Within LAK on r2SCAN geometries, a Zn atom (bonded to 3 O; to 4 O without the defect; 1.65 Å from the defect) at an O vacancy (charge 0; the missing O was bonded to 1 Ga and 2 Zn; nearest metals Zn at 1.6 Å, Zn at 1.6 Å, Ga at 1.6 Å, Zn at 3.2 Å and Zn at 3.4 Å) in Ga-Zn-O in the amorphous phase (Ga:Zn at. ratio 1:5) (remark: such values missed their lab check; a learned potential made the glass) is found to have a ⁶⁷Zn quadrupolar coupling constant C_Q of 40.1 MHz.
A Zn atom (bonded to 4 O; 3.27 Å from the defect) at an O vacancy holding two H (charge 0; as two H on metals; the missing O was bonded to 2 In and 2 Zn; nearest metals Zn at 2.1 Å, Zn at 2.1 Å, In at 2.2 Å, In at 2.8 Å and Zn at 3.2 Å) in In-Zn-O in the amorphous phase (In:Zn at. ratio 1:5) was studied in LAK on r2SCAN geometries (remark: such values missed their lab check; a learned potential made the glass), where its ⁶⁷Zn quadrupolar coupling constant C_Q equals 19.6 MHz.
A Zn atom (bonded to 5 O; 3.55 Å from the defect) at interstitial H (charge +1; as a hydroxyl; nearest metals Ga at 2.3 Å, Zn at 2.4 Å, Zn at 2.4 Å, Ga at 2.7 Å and Ga at 3.0 Å) in amorphous In-Ga-Zn oxide (In:Ga:Zn = 1:4:1) was studied in LAK on r2SCAN geometries (remark: such values missed their lab check; a learned potential made the glass; the sign means little, as η is near 1), where its ⁶⁷Zn quadrupolar coupling constant C_Q equals -27.4 MHz.
A Zn atom (bonded to 4 O; 2.47 Å from the defect) at an O vacancy (charge 0; the missing O was bonded to 1 Ga and 3 Zn; nearest metals Ga at 1.4 Å, Zn at 2.0 Å, Zn at 2.4 Å, Zn at 2.5 Å and Ga at 3.4 Å) in Ga-Zn-O in the amorphous phase (Ga:Zn at. ratio 1:2) was studied in LAK on r2SCAN geometries (remark: such values missed their lab check; a learned potential made the glass; includes a lasting rearrangement of the glass), where its ⁶⁷Zn quadrupolar coupling constant C_Q equals 29.0 MHz.
A Zn atom (bonded to 5 O; 3.35 Å from the defect) at an O vacancy with one H 6.0 Å away (charge -1; as H on metal; the missing O was bonded to 1 In and 2 Ga; the metals nearest to the vacant site are In at 2.0 Å, Zn at 2.3 Å, Ga at 2.5 Å, Ga at 3.0 Å and In at 3.1 Å) in amorphous In-Ga-Zn oxide (In:Ga:Zn = 2:3:1) was studied in HSE06 on r2SCAN geometries (remark: such values missed their lab check; a learned potential made the glass; it may ionize in a larger cell; metals trap two of the electrons, and in HSE06 such forms are almost never as stable as charge +1), where its ⁶⁷Zn quadrupolar coupling constant C_Q equals -10.8 MHz.
A Zn atom (neighbours O at 1.86, 1.89 and 1.94 Å; nearest metal Zn at 3.04 Å; 2.13 Å from the defect) at an O vacancy (charge +2; the missing O was bonded to 1 In and 3 Zn; nearest metals Zn at 2.1 Å, Zn at 2.1 Å, In at 2.5 Å, Zn at 2.8 Å and In at 3.3 Å) in In-Zn-O in the amorphous phase (In:Zn at. ratio 1:3) was studied in LAK on r2SCAN geometries (remark: such values missed their lab check; a learned potential made the glass), where its ⁶⁷Zn quadrupolar coupling constant C_Q equals 53.1 MHz and its η_Q equals 0.38.
A Zn atom (neighbours O at 1.88, 1.90 and 1.93 Å; nearest metal Zn at 2.84 Å; 2.27 Å from the defect) at an O vacancy (charge +2; the missing O was bonded to 1 Ga and 2 Zn; nearest metals Zn at 2.3 Å, Zn at 2.4 Å, Zn at 2.9 Å, Ga at 3.0 Å and Ga at 3.1 Å) in amorphous In-Ga-Zn oxide (In:Ga:Zn = 1:3:6) was studied in LAK on r2SCAN geometries (remark: such values missed their lab check; a learned potential made the glass; includes a lasting rearrangement of the glass), where its ⁶⁷Zn quadrupolar coupling constant C_Q equals 48.1 MHz and its η_Q equals 0.36.
A Zn atom (bonded to 4 O at 1.92 to 2.04 Å) in In-Zn-O in the amorphous phase (In:Zn at. ratio 1:1) (quenched structure 7, no defects) was studied in LAK on r2SCAN geometries (remark: such values missed their lab check; a learned potential made the glass), where its ⁶⁷Zn quadrupolar coupling constant C_Q equals 18.7 MHz.
A Zn atom (bonded to 5 O; 3.07 Å from the defect) at interstitial H (charge +1; as a hydroxyl; nearest metals Zn at 2.4 Å, Zn at 2.5 Å, Zn at 2.5 Å, In at 2.6 Å and In at 2.7 Å) in In-Ga-Zn oxide (amorphous, 5:1:3 metal atomic ratio) was studied in r2SCAN (remark: such values missed their lab check; a learned potential made the glass; the structure isn't a minimum in HSE06; includes a lasting rearrangement of the glass), where its ⁶⁷Zn quadrupolar coupling constant C_Q equals 13.7 MHz and its η_Q equals 0.58.
Within LAK on r2SCAN geometries, a Zn atom (bonded to 4 O at 1.97 to 2.04 Å) in In-Zn-O in the amorphous phase (In:Zn at. ratio 2:1) (quenched structure 8, no defects) (remark: such values missed their lab check; a learned potential made the glass) is found to have a ⁶⁷Zn quadrupolar coupling constant C_Q of 31.6 MHz.
Within HSE06 on r2SCAN geometries, a Zn atom (bonded to 5 O; to 4 O without the defect; 2.76 Å from the defect) at interstitial H (charge +1; as a hydroxyl; nearest metals Zn at 2.4 Å, In at 2.6 Å, Zn at 2.8 Å, Ga at 3.2 Å and Ga at 3.4 Å) in amorphous In-Ga-Zn oxide (In:Ga:Zn = 3:2:1) (remark: such values missed their lab check; a learned potential made the glass; the sign means little, as η is near 1) is found to have a ⁶⁷Zn quadrupolar coupling constant C_Q of 19.3 MHz.
A Zn atom (with a share of the trapped electrons; neighbours O at 1.92, 2.22 and 2.30 Å; nearest metal Zn at 2.39 Å; 1.66 Å from the defect) at an O vacancy holding one H (charge -1; as H on metal; the missing O was bonded to 1 Ga and 3 Zn; nearest metals Zn at 1.7 Å, Ga at 1.7 Å, Zn at 1.8 Å, Zn at 2.1 Å and Zn at 3.7 Å) in Ga-Zn-O in the amorphous phase (Ga:Zn at. ratio 1:1) was studied in LAK on r2SCAN geometries (remark: such values missed their lab check; a learned potential made the glass; it may ionize in a larger cell; metals trap two of the electrons), where its ⁶⁷Zn quadrupolar coupling constant C_Q equals -34.8 MHz and its η_Q equals 0.29.
Within r2SCAN, a Zn atom (bonded to 4 O; 2.82 Å from the defect) at interstitial H (charge -1; as a hydroxyl; nearest metals Ga at 2.3 Å, Zn at 2.5 Å, In at 2.6 Å, In at 2.8 Å and Zn at 2.8 Å) in In-Ga-Zn oxide (amorphous, 3:1:2 metal atomic ratio) (remark: such values missed their lab check; a learned potential made the glass; it may ionize in a larger cell; metals trap two of the electrons, and in HSE06 such forms are almost never as stable as charge +1) is found to have a ⁶⁷Zn quadrupolar coupling constant C_Q of 12.1 MHz and a η_Q of 0.36.
Within r2SCAN, a Zn atom (neighbours O at 1.93, 1.96, 2.08 and 2.14 Å; nearest metal In at 3.08 Å; 1.91 Å from the defect) at an O vacancy (charge +2; the missing O was bonded to 1 In, 1 Ga and 2 Zn; nearest metals Zn at 1.9 Å, Ga at 2.2 Å, In at 2.6 Å, Zn at 2.7 Å and Zn at 3.0 Å) in amorphous InGaZnO4 of low density (4.75 g/cm³) (remark: such values missed their lab check; a learned potential made the glass; includes a lasting rearrangement of the glass) is found to have a ⁶⁷Zn quadrupolar coupling constant C_Q of -25.3 MHz and a η_Q of 0.41.
A Zn atom (bonded to 4 O; 2.98 Å from the defect) at an O vacancy with one H 3.6 Å away (charge -1; as H on metal; the missing O was bonded to 2 In and 1 Zn; the metals nearest to the vacant site are In at 1.6 Å, In at 2.1 Å, In at 2.2 Å, Zn at 2.6 Å and Zn at 3.1 Å) in In-Ga-Zn oxide (amorphous, 3:1:1 metal atomic ratio) was studied in HSE06 on r2SCAN geometries (remark: such values missed their lab check; a learned potential made the glass; it may ionize in a larger cell; metals trap two of the electrons, and in HSE06 such forms are almost never as stable as charge +1), where its ⁶⁷Zn quadrupolar coupling constant C_Q equals 21.3 MHz.
Within LAK on r2SCAN geometries, a Zn atom (bonded to 4 O and 1 H; to 4 O without the defect; 1.74 Å from the defect) at an O vacancy holding two H (charge 0; as two H on metals; the missing O was bonded to 3 Ga; nearest metals Ga at 1.8 Å, Ga at 2.1 Å, Ga at 2.2 Å, Ga at 3.1 Å and Zn at 3.4 Å) in Ga-Zn-O in the amorphous phase (Ga:Zn at. ratio 5:1) (remark: such values missed their lab check; a learned potential made the glass) is found to have a ⁶⁷Zn quadrupolar coupling constant C_Q of 18.3 MHz.
A Zn atom (bonded to 4 O at 1.96 to 2.00 Å) in In-Ga-Zn oxide (amorphous, 2:1:2 metal atomic ratio) (quenched structure 6, no defects) was studied in LAK on r2SCAN geometries (remark: such values missed their lab check; a learned potential made the glass), where its ⁶⁷Zn quadrupolar coupling constant C_Q equals 12.2 MHz.
Within LAK on r2SCAN geometries, a Zn atom (bonded to 4 O; 3.06 Å from the defect) at an O vacancy holding two H (charge 0; as two H on metals; the missing O was bonded to 1 Ga and 3 Zn; nearest metals Zn at 1.9 Å, Zn at 2.0 Å, Zn at 2.5 Å, Ga at 3.2 Å and Zn at 3.3 Å) in amorphous In-Ga-Zn oxide (In:Ga:Zn = 2:1:3) (remark: such values missed their lab check; a learned potential made the glass; the sign means little, as η is near 1) is found to have a ⁶⁷Zn quadrupolar coupling constant C_Q of 11.9 MHz.
A Zn atom (bonded to 3 O; to 4 O without the defect; 1.79 Å from the defect) at an O vacancy holding one H (charge -1; as H on metal; the missing O was bonded to 1 In and 2 Zn; nearest metals Zn at 1.6 Å, Zn at 1.8 Å, In at 1.8 Å, In at 2.8 Å and Zn at 2.8 Å) in In-Ga-Zn oxide (amorphous, 1:1:4 metal atomic ratio) was studied in HSE06 on r2SCAN geometries (remark: such values missed their lab check; a learned potential made the glass; metals trap two of the electrons, and in HSE06 such forms are almost never as stable as charge +1), where its ⁶⁷Zn quadrupolar coupling constant C_Q equals 15.9 MHz.
Within LAK on r2SCAN geometries, a Zn atom (bonded to 5 O at 2.02 to 2.13 Å) in In-Ga-Zn oxide (amorphous, 5:1:6 metal atomic ratio) (quenched structure 7, no defects) (remark: such values missed their lab check; a learned potential made the glass) is found to have a ⁶⁷Zn quadrupolar coupling constant C_Q of 23.8 MHz.
Within HSE06 on r2SCAN geometries, a Zn atom (bonded to 4 O; to 3 O without the defect; 3.77 Å from the defect) at an O vacancy holding one H (charge -1; as H on metal; the missing O was bonded to 2 Ga and 1 Zn; nearest metals Ga at 1.4 Å, Zn at 1.8 Å, Ga at 2.2 Å, Ga at 3.1 Å and Ga at 3.2 Å) in amorphous Ga-Zn oxide (Ga:Zn = 2:1) (remark: such values missed their lab check; a learned potential made the glass; metals trap two of the electrons) is found to have a ⁶⁷Zn quadrupolar coupling constant C_Q of -29.3 MHz.
Within LAK on r2SCAN geometries, a Zn atom (bonded to 4 O; 2.82 Å from the defect) at interstitial H (charge -1; as a hydroxyl; nearest metals Zn at 2.4 Å, Zn at 2.4 Å, Zn at 2.4 Å, Ga at 2.6 Å and In at 2.7 Å) in In-Ga-Zn oxide (amorphous, 1:3:2 metal atomic ratio) (remark: such values missed their lab check; a learned potential made the glass; metals trap two of the electrons, and in HSE06 such forms are almost never as stable as charge +1; includes a lasting rearrangement of the glass) is found to have a ⁶⁷Zn quadrupolar coupling constant C_Q of 8.9 MHz.
A Zn atom (bonded to 4 O at 1.92 to 2.10 Å) in In-Zn-O in the amorphous phase (In:Zn at. ratio 1:2) (quenched structure 5, no defects) was studied in LAK on r2SCAN geometries (remark: such values missed their lab check; a learned potential made the glass), where its ⁶⁷Zn quadrupolar coupling constant C_Q equals 15.6 MHz.
A Zn atom (bonded to 4 O; 3.37 Å from the defect) at an O vacancy holding one H (charge +1; as H on metal; the missing O was bonded to 3 In and 1 Zn; nearest metals In at 2.0 Å, Zn at 2.0 Å, In at 2.3 Å, In at 2.4 Å and Ga at 3.2 Å) in In-Ga-Zn oxide (amorphous, 2:1:1 metal atomic ratio) was studied in LAK on r2SCAN geometries (remark: such values missed their lab check; a learned potential made the glass), where its ⁶⁷Zn quadrupolar coupling constant C_Q equals -29.4 MHz.